| Compound | Space group | measured | Functional | Remark | Result |
|---|---|---|---|---|---|
| zinc cobalt sulfide ZnCoS2 | I-42d, no. 122 | - | r²SCAN | - | largest atom-resolved magnetic moment 2.27 μB; magnetization 0.00 T; ferromagnetic stabilization energy relative to the lowest competing magnetic order -111 meV per magnetic atom |
| lanthanum gallium oxide LaGaO | P4/nmm, no. 129 | - | r²SCAN | - | largest atom-resolved magnetic moment 0.13 μB; magnetization 0.00 T; spin polarization ratio at the Fermi energy (absolute value) 0.00 %; ferromagnetic stabilization energy relative to the lowest competing magnetic order -16.9 meV per magnetic atom |
| manganese germanide Mn2Ge | Pnma, no. 62 | - | r²SCAN | - | largest atom-resolved magnetic moment 3.78 μB; magnetization 0.00 T; spin polarization ratio at the Fermi energy (absolute value) 0.00 %; ferromagnetic stabilization energy relative to the lowest competing magnetic order -41 meV per magnetic atom |
| intermetallic MgMnPd | P4/mmm, no. 123 | - | r²SCAN | - | largest atom-resolved magnetic moment 3.99 μB; magnetization 0.00 T; spin polarization ratio at the Fermi energy (absolute value) 0.00 %; ferromagnetic stabilization energy relative to the lowest competing magnetic order -269 meV per magnetic atom |
| SrMnC2O6 | R-3, no. 148 | - | r2SCAN+U | - | largest atom-resolved magnetic moment 4.29 μB; magnetization 0.00 T; ferromagnetic stabilization energy relative to the lowest competing magnetic order -4 meV per magnetic atom |
| CaFe2Co2 | I4/mmm | - | r²SCAN | - | largest atom-resolved magnetic moment 2.82 μB; magnetization 1.24 T; spin polarization ratio at the Fermi energy (absolute value) 20 %; ferromagnetic stabilization energy relative to the lowest competing magnetic order 11 meV per magnetic atom |
| iron scandium fluoride FeScF5 | C2/c, no. 15 | - | r2SCAN+U | - | largest atom-resolved magnetic moment 3.45 μB; magnetization 0.00 T; ferromagnetic stabilization energy relative to the lowest competing magnetic order -2 meV per magnetic atom |
| intermetallic Sc2TcNi | P4/mmm, no. 123 | - | r²SCAN | the magnetic order is undecided | largest atom-resolved magnetic moment 0.30 μB; magnetization 0.06 T; spin polarization ratio at the Fermi energy (absolute value) 24 %; ferromagnetic stabilization energy relative to the lowest competing magnetic order 0.0 meV per magnetic atom |
| iridium molybdenum oxide IrMoO4 | Cmmm, no. 65 | - | r2SCAN+U | - | largest atom-resolved magnetic moment 1.09 μB; magnetization 0.19 T; spin polarization ratio at the Fermi energy (absolute value) 39 %; ferromagnetic stabilization energy relative to the lowest competing magnetic order 21 meV per magnetic atom |
| filled skutterudite Fe4BaP12 | - | - | r²SCAN | - | largest atom-resolved magnetic moment 0.81 μB; magnetization 0.08 T; spin polarization ratio at the Fermi energy (absolute value) 56 %; ferromagnetic stabilization energy relative to the lowest competing magnetic order 28 meV per magnetic atom |
| copper zinc nickel oxide Cu2ZnNiO4 | C2/m, no. 12 | - | r2SCAN+U | - | largest atom-resolved magnetic moment 1.64 μB; magnetization 0.00 T; ferromagnetic stabilization energy relative to the lowest competing magnetic order -78 meV per magnetic atom |
| bct Fe3B | - | saturation magnetisation 1.61 T (tetragonal, 298 K) | r²SCAN | - | largest atom-resolved magnetic moment 2.65 μB; magnetization 2.16 T; spin polarization ratio at the Fermi energy (absolute value) 33 %; ferromagnetic stabilization energy relative to the lowest competing magnetic order 126 meV per magnetic atom |
| CuCoSe2S2 | P21/c | - | r²SCAN | the magnetic order is undecided | largest atom-resolved magnetic moment 0.67 μB; magnetization 0.04 T; spin polarization ratio at the Fermi energy (absolute value) 51 %; ferromagnetic stabilization energy relative to the lowest competing magnetic order 2 meV per magnetic atom |
| magnesium nickel oxide Mg4NiO5 | P6_3/mmc, no. 194 | - | r2SCAN+U | - | largest atom-resolved magnetic moment 1.67 μB; magnetization 0.00 T; ferromagnetic stabilization energy relative to the lowest competing magnetic order -41 meV per magnetic atom |
| MgVSiO4 | Pnma | - | r2SCAN+U | - | largest atom-resolved magnetic moment 2.24 μB; magnetization 0.00 T; ferromagnetic stabilization energy relative to the lowest competing magnetic order -112 meV per magnetic atom |
| Mn9LiGe8Te18 | Cmmm, no. 65 | - | r²SCAN | - | largest atom-resolved magnetic moment 4.47 μB; magnetization 0.05 T; spin polarization ratio at the Fermi energy (absolute value) 28 %; ferromagnetic stabilization energy relative to the lowest competing magnetic order -382 meV per magnetic atom |